- amorphous Ga-Zn mixed oxide with a molar Ga-to-Zn ratio of 1:2, Zn atom (bonded to 4 O; 3.63 Å from the defect) at interstitial H (charge -1; as H on metal; nearest metals Ga at 1.6 Å, Ga at 2.4 Å, Zn at 3.0 Å, Zn at 3.2 Å and Zn at 3.3 Å): DFT-r2SCAN (remark: such values missed their lab check; a learned potential made the glass; usually not the lowest form at this charge; includes a lasting rearrangement of the glass) quadrupole coupling C_Q of ⁶⁷Zn 33.1 MHz, field-gradient asymmetry η 0.34
- amorphous Ga-Zn mixed oxide with a molar Ga-to-Zn ratio of 1:5, Zn atom (bonded to 4 O; 3.49 Å from the defect) at an O vacancy holding two H (charge 0; as two H on metals; the missing O was bonded to 1 Ga and 3 Zn; nearest metals Zn at 1.6 Å, Ga at 2.0 Å, Zn at 2.2 Å, Zn at 2.3 Å and Ga at 3.3 Å): HSE06 on r²SCAN geometries (remark: such values missed their lab check; a learned potential made the glass) quadrupole coupling C_Q of ⁶⁷Zn 21.2 MHz
- amorphous In-Zn mixed oxide with a molar In-to-Zn ratio of 1:5, Zn atom (bonded to 4 O; 3.86 Å from the defect) at an O vacancy (charge +2; the missing O was bonded to 4 Zn; nearest metals Zn at 1.9 Å, Zn at 2.0 Å, Zn at 2.1 Å, Zn at 2.9 Å and Zn at 3.3 Å): HSE06 on r²SCAN geometries (remark: such values missed their lab check; a learned potential made the glass) quadrupole coupling C_Q of ⁶⁷Zn 24.3 MHz